Simulation summary

r2SCAN on r2SCAN+rVV10 geometries run on chlorine-doped 2H-WS2 (P63/mmc) at a doping level of 3.7×10²⁰ atoms/cm³ (1% S-site substitution), bulk layered crystal, periodic array of neutral dopants, at the undoped r2SCAN+rVV10 lattice, no spin-orbit coupling (remark: not checked against measurements; its carriers are neither clearly free nor bound) finished: energy of the conduction valley at 0.25 of the way from K to H relative to the band edge (undoped host) = 0.169 eV
LAK on r2SCAN+rVV10 geometries run on arsenic-doped 2H-WS2 (P63/mmc) at a doping level of 7.7×10²⁰ atoms/cm³ (2.08% S-site substitution), bulk layered crystal, periodic array of neutral dopants, at the undoped r2SCAN+rVV10 lattice, no spin-orbit coupling (remark: not checked against measurements) finished: energy of the conduction valley at 0.25 of the way from K to H relative to the band edge (undoped host) = 0.163 eV, change on doping in the energy of the conduction valley at 0.25 of the way from K to H relative to the band edge = 0.023 eV